cubic sodium hexachlorotitanate [Fm-3m] by DFT (PBE) (remark: doubtful) → hole mass (harmonic mean over directions) 1.439 m_e
orthorhombic K2AgBi [Cmcm], uniaxial strain ∥ [100]: +1.5% by DFT (PBE) → hole mass (harmonic mean over directions) 1.290 m_e, energy relative to the unstrained cell 0.725 meV/atom, uniaxial stress, positive in tension 0.426 GPa